- Ba2Te in Pnma: r²SCAN shear modulus of elasticity 8 GPa, Young's modulus 20 GPa
- Ag1 Ga1 Hg2 S4 in I-42m: r2SCAN+rVV10 shear modulus of elasticity 15 GPa, Young's modulus 42 GPa
- C4 Sc3 in P4/mnc: r²SCAN shear modulus of elasticity 91 GPa, Young's modulus 226 GPa
- Ga1 Si1 Yb2 in Amm2: GGA-PBEsol shear modulus of elasticity 40 GPa, Young's modulus 97 GPa
- Ag1 Li3 Pb2 Te4 in P3m1: r2SCAN+rVV10 shear modulus of elasticity 19 GPa, Young's modulus 50 GPa
- Ga2 In1 N3 in Cmc2_1: r2SCAN+rVV10 shear modulus of elasticity 89 GPa, Young's modulus 228 GPa
- Cu3AgP8 in P21: GGA-PBEsol shear modulus of elasticity 50 GPa, Young's modulus 128 GPa
- Ba2MgNbO6 in Fm-3m: r²SCAN shear modulus of elasticity 68 GPa, Young's modulus 172 GPa
- BiTe in P-3m1: r2SCAN+rVV10 shear modulus of elasticity 19 GPa, Young's modulus 48 GPa
- Ti6HgB8C in R3m: r²SCAN shear modulus of elasticity 152 GPa, Young's modulus 370 GPa
- Mn5 S8 Sc2 in I-4m2: r²SCAN shear modulus of elasticity 15 GPa, Young's modulus 39 GPa
- Fe3 Ga1 Ge1 Te3 in P-3m1: r²SCAN shear modulus of elasticity 15 GPa, Young's modulus 38 GPa
- Cu1 Re8 Ti5 in P4/mmm: r²SCAN shear modulus of elasticity 113 GPa, Young's modulus 294 GPa
- Cu1 Sb1 Te1 in C2/m: r2SCAN+rVV10 shear modulus of elasticity 13 GPa, Young's modulus 33 GPa
- magnesium telluromolybdate in P2_12_12: r2SCAN+rVV10 shear modulus of elasticity 37 GPa, Young's modulus 94 GPa
- Pt1 Sb2 Sn1 in P-1: r2SCAN+rVV10 shear modulus of elasticity 51 GPa, Young's modulus 130 GPa